DFT results

Nb$_{4}$P$_{4}$SeS$_{3}$ in C2
functional: DFT (PBEsol)
ρ$_{calc}$: 5.771 g/cm^3
average nearest-neighbour interatomic distance: 2.458 Å
length of lattice vector a: 5.823 Å
length of lattice vector b: 12.00 Å
cell length c: 5.820 Å
lattice parameter β (conventional cell): 108.4 °